Simulation summary

[DFT (r2SCAN)] CaCo2Ga3 (space group Cmcm), (100) surface, ending in half a plane of CaGa over Ga: work function = 3.06 eV
[DFT (r2SCAN)] pre-perovskite PbTiO3 (space group I4/m), neutral Ti vacancy, Ti-rich: defect formation energy = 11.53 eV
[DFT (r2SCAN)] ScMgGa₂ (001) surface (space group P4/mmm, #123), a half layer of ScMg termination above 2 Ga: outer atoms move out from slab middle (Sc) = -0.51 Å, outer atoms move out from slab middle (Mg) = -0.64 Å
[DFT (r2SCAN)] LaAu₂(SO₄)₄ (100) surface (space group C2/m, #12), 2 O termination above 2 O, from the bulk band edges: electron affinity = 6.81 eV